Calculated properties

PET-OMat-S (machine-learned potential) predicts that orthorhombic ZnMg3CsPAs2 in Pmm2 has a formation energy of -0.59 eV per atom. r2SCAN meta-GGA predicts that trigonal lanthanum hafnium bismuth oxide LaHfBiO6 in P312 has a formation energy of -2.72 eV per atom. optB88-vdW gives InSbSSe2 in P3m1 (remark: doubtful: it includes the strain energy of another functional's geometry) a formation energy of -0.47 eV per atom. WC predicts that hexagonal intermetallic Au2Sn3 in P63/mmc (remark: doubtful: it includes the strain energy of another functional's geometry) has a formation energy of -0.12 eV per atom. GAM predicts that orthorhombic intermetallic BaCd2Pd in Cmcm (remark: doubtful: it includes the strain energy of another functional's geometry) has a formation energy of -0.27 eV per atom. HSE06 hybrid DFT gives cubic intermetallic La2AgPb in Fm-3m a formation energy of -0.56 eV per atom. HSE06 hybrid DFT gives rhombohedral lead magnesium tin sulfide Pb2MgSn2S5 in R-3m a formation energy of -0.61 eV per atom. BLYP gives Mg2Zn3O5 in Imm2 (remark: doubtful: it includes the strain energy of another functional's geometry) a formation energy of -2.23 eV per atom. r2SCAN meta-GGA gives La2TeS in R-3m a formation energy of -2.15 eV per atom. RPA@r2SCAN predicts that wurtzite HgSe has a formation energy of -0.20 eV per atom. As measured, HgSe (sphalerite, F-43m) has a formation enthalpy of -58.6 kJ/mol. HSE06 hybrid DFT gives tetragonal In3CuSb2Te2 in P-4m2 (remark: doubtful: it includes the strain energy of another functional's geometry) a formation energy of -0.32 eV per atom. r2SCAN-L predicts that trigonal Ta2HfSiC4 in P3m1 has a formation energy of -0.13 eV per atom. r2SCAN-L predicts that tetragonal intermetallic Pt7Co in I4/mmm (remark: not the ground state; doubtful: it includes the strain energy of another functional's geometry) has a formation energy of -0.01 eV per atom. SevenNet-0+D3(BJ) (machine-learned potential) predicts that orthorhombic calcium lead bismuth oxide Ca4PbBi2O2 in Pmm2 has a formation energy of -1.60 eV per atom. DFT (PBEsol) predicts that orthorhombic strontium gallium selenide Sr2Ga2Se5 in Ima2 has a formation energy of -1.14 eV per atom. DFT-LDA predicts that monoclinic palladium cobalt nickel germanide PdCo2NiGe4 in Pm has a formation energy of -0.38 eV per atom.